DFT results

When HfZrO4 in Cmmm is calculated with r2SCAN (remark: doubtful: it includes the strain energy of another functional's geometry), the E − E(Pmmn) is 11.57 meV atom⁻¹.
We ran PBE on tantalum pentoxide in Cmmm, no. 65 and found that its E − E(Pmmn) is 0.18 meV atom⁻¹.
When Ag₃Sb in Pmm2, no. 25 is calculated with r2SCAN (remark: doubtful: it includes the strain energy of another functional's geometry), the E − E(Pmmn) is 67.39 meV atom⁻¹.
We ran PBE on ordered HgS₀.₅Te₀.₅ in P4/mmm, no. 123 (remark: doubtful: it includes the strain energy of another functional's geometry) and found that its E − E(Pmmn) is 40.46 meV atom⁻¹.
When ordered Mg₀.₅Zn₀.₅O in P3m1, no. 156 is calculated with rigid-ion Morse (force field), the E − E(Pmmn) is 95.17 meV atom⁻¹.